{"compound": "La2In", "space_group": "#194", "system": "non-spin-polarized", "method": "r2SCAN+rVV10", "cell volume per atom [Å³/atom]": 32.2}
{"compound": "(110)-oriented full-Heusler Fe2VAl surface", "method": "RPBE", "adsorption energy of atomic hydrogen at the GGA-RPBE level [eV]": -0.85}
{"compound": "TlGeI3", "space_group": "#62", "method": "r2SCAN+rVV10", "net magnetic moment μ [Bohr magnetons per atom]": 0.00}
{"compound": "ordered Cd0.25Zn0.75Se", "space_group": "#215", "method": "DFT-r2SCAN", "heat of formation [eV/atom]": -0.81}
{"compound": "Ti5Ga2C4", "space_group": "#166", "method": "DFT-r2SCAN", "density ρ [g cm⁻³]": 5.24, "decomposition energy (negative if stable) [meV per atom]": 19, "cohesive energy per atom [eV/atom]": 6.26, "density of states at the Fermi level [per eV per atom]": 0.30}
{"compound": "CuAlS2 (copper aluminum sulfide)", "space_group": "#26", "method": "HSE06+D3", "net magnetic moment μ [Bohr magnetons per atom]": 0.00}
{"compound": "Tl3AsS4", "space_group": "#160", "method": "DFT-r2SCAN", "density ρ [g cm⁻³]": 6.24, "decomposition energy (negative if stable) [meV per atom]": 18, "cohesive energy per atom [eV/atom]": 2.99, "measured": "Tl3AsS4 (Pnma): density = 6.2 g/cm³"}
{"compound": "CsBa4Au5", "space_group": "#63", "method": "DFT-PBE", "heat of formation [eV/atom]": -0.63}